Computed values

AM05+U run on CrSbF6 (R-3, No. 148), strained +4.5% in shear between [1-100] and [0001] finished: magnetic moment = 0.38 μB per atom
PET-MAD-S 1.6 (machine-learned potential) run on Pd3Au3Cu3In2Sn (P-1, No. 2) finished: ΔHf = -0.23 eV per atom
DFT (PBEsol) run on Ba3Zn2P4 (C2/m, No. 12) finished: modulus of rigidity (Hill average) = 32.15 GPa, VRH-averaged elastic modulus E = 79.72 GPa, ν_VRH = 0.240, polycrystalline longitudinal elastic wave velocity vl = 4.352 km s⁻¹, speed of sound (shear waves, polycrystal) = 2.546 km s⁻¹, Debye characteristic temperature from elastic data = 288.3 K
hybrid DFT (HSE06) run on TiMo3Si2C6 (P3m1), -1.5% uniaxial strain along [0001] finished: atomic volume = 11.7 Å³/atom
r2SCAN0 run on In2Ga3As2Sb3 (R3m, No. 160) finished: computed VBM–CBM gap = 0.51 eV
vdW-DF3-opt1 run on Pt2PdAl (Fmmm) finished: N(E) within ~0.2 eV of EF = 0.537 states/eV per atom
DFT (PBEsol) run on Ca2MgPAs (Cmc21, No. 36) finished: mean long-wavelength refractive index = 2.962
DFT (PBEsol) run on Nb3Al5As (C2) finished: Debye characteristic temperature from elastic data = 471.4 K
DFT (PBEsol) run on AlGaSb2O8 (P2, No. 3), under biaxial strain of +1% in the (001) plane (remark: without LO-TO splitting) finished: top zone-centre optical mode = 747 cm^-1
DFT (PBEsol) run on TaNiP (P-6m2, No. 187) (remark: without LO-TO splitting) finished: top zone-centre optical mode = 497 cm^-1
DFT (PBEsol) run on Mg2HgZn5Se8 (P3m1, No. 156), +1.5% [11-20] uniaxial strain (remark: without LO-TO splitting) finished: top zone-centre optical mode = 329 cm^-1
DFT (LDA) run on TiTe2S (P21/m, No. 11) finished: N(E) within ~0.4 eV of EF = 0.299 states/eV per atom
hybrid DFT (HSE06) run on BaLa2Pt (R3m), on the lattice of BaLa2Co finished: lowest zone-centre optic mode frequency (negative when imaginary) = 29.09 cm^-1
DFT (r2SCAN) run on TiAu5 (Cmmm, No. 65) (remark: without LO-TO splitting) finished: top zone-centre optical mode = 203 cm^-1
DFT (r2SCAN) run on FeSi2 (Fm-3m), -1% biaxial strain in the (111) plane finished: N(E) within ~0.2 eV of EF = 0.829 states/eV per atom, Fermi velocity averaged over the Fermi surface = 4.257 10⁵ m/s, E_strained − E_unstrained = 1.554 meV/atom, average of the two in-plane principal stresses (tension taken as positive) = -1.976 GPa
r2SCAN+D3(BJ) run on MgZn4Se2STe2 (Cm, No. 8) (remark: doubtful: it includes the strain energy of another functional's geometry) finished: E_mix (ref. MgZn4Se3Te2 and MgZn4S3Te2, both Cm) = 2.196 meV/atom
DFT (PBEsol) run on BeZn4Se2Te3 (Cm, No. 8), under 1 GPa finished: lowest zone-centre optic mode frequency (negative when imaginary) = 45.55 cm^-1
DFT (PBEsol) run on In3AlN4 (P-43m, No. 215), under biaxial strain of -1% in the (001) plane finished: computed lowest direct bandgap = 0.511 eV
SevenNet-0 (machine-learned potential) run on CoSi2 (I4/mcm, No. 140) finished: lowest zone-centre optic mode frequency (negative when imaginary) = -94.74 cm^-1
DFT (r2SCAN) run on AgLaSn (I4/mmm, No. 139) finished: orientationally averaged unscreened plasma frequency = 2.906 eV, in-plane Drude plasma frequency = 2.803 eV, bare c-axis plasma frequency ωp,c = 3.103 eV, ρ0λ averaged over transport directions = 17.17 10⁻¹⁶ Ω m², resistivity–mean free path product in the basal plane = 19.30 10⁻¹⁶ Ω m², out-of-plane (c-axis) ρλ product = 14.07 10⁻¹⁶ Ω m²
DFT (r2SCAN) run on half-Heusler LiZnAs (F-43m), at 4.5 GPa finished: atomic volume = 16.1 Å³/atom
TM run on RbKScF5 (Pmmm, No. 47) finished: me* = 0.60 mₑ
M06-HF run on NbTe2Br2 (P-1, No. 2), +4.5% biaxial strain in (001), no Poisson relaxation finished: computed lowest direct bandgap = 6.124 eV
hybrid DFT (HSE06) run on NbCdGa2 (P4/mmm, No. 123) finished: lowest zone-centre optic mode frequency (negative when imaginary) = 119.1 cm^-1
DFT (PBEsol) run on Cs2Bi2O5 (P1, No. 1) finished: static dielectric constant ε0 = 13.5
DFT (r2SCAN) run on HfS2Cl2 (P-1, No. 2) (remark: doubtful: it includes the strain energy of another functional's geometry) finished: ΔHf = -1.60 eV per atom
hybrid DFT (HSE06) run on YSc3As3S (Amm2) finished: computed VBM–CBM gap = 0.00 eV
DFT (r2SCAN) run on KNaLiVSe4 (I-4, No. 82) (remark: doubtful: the cell and its end members may not have kept one structure) finished: E_mix (ref. KNa2VSe4 and KLi2VSe4, both I-42m) = -6.381 meV/atom
DFT (r2SCAN) run on Ta2Pb (I4/mmm, No. 139), under biaxial strain of -2.4% in the (110) plane finished: atomic volume = 19.1 Å³/atom
DFT (r2SCAN) run on TaPt (Cmcm) (remark: without LO-TO splitting) finished: top zone-centre optical mode = 188 cm^-1
DFT (PBEsol) run on WTa2Ru5 (Fmm2, No. 42) finished: lowest zone-centre optic mode frequency (negative when imaginary) = 37.10 cm^-1, electron-phonon coupling strength λ = 0.950, electron MFP at 300 K = 2.726 nm
HSE12s run on β-PbO2 (P42/mnm), +2.4% biaxial strain in the (100) plane finished: computed lowest direct bandgap = 0.743 eV, E_strained − E_unstrained = 9.339 meV/atom, average of the two in-plane principal stresses (tension taken as positive) = 4.587 GPa